Computed values

Crystal & Case & Theory & Remark & Result \\
\hline
uncoated rutile-phase SnO$_2$(110) & ordered monolayer of the alcohol C18H38O (R-OH → RO* + H*, R = octadecyl, H* on a surface anion) & r²SCAN+rVV10 on rev-vdW-DF2 geometries & not checked against measurements; sensitive to the slab's thickness; a small difference, which magnifies errors & ΔE$_{rxn}$ per additional molecule for a coverage change from 2.33 to 3.11 nm⁻² (exothermic if negative) -2.9 eV \\
adsorbate-free TiN(100) & ordered monolayer of the alkyne C20H38 (R-C≡CH → RCC* + ½ H2, R = octadecyl) & BEEF-vdW on rev-vdW-DF2 geometries & not checked against measurements; a small difference, which magnifies errors & ΔE$_{rxn}$ per additional molecule for a coverage change from 3.20 to 3.74 nm⁻² (exothermic if negative) -1.7 eV; ΔE$_{rxn}$ per additional molecule for a coverage change from 3.74 to 4.48 nm⁻² (exothermic if negative) -2.6 eV \\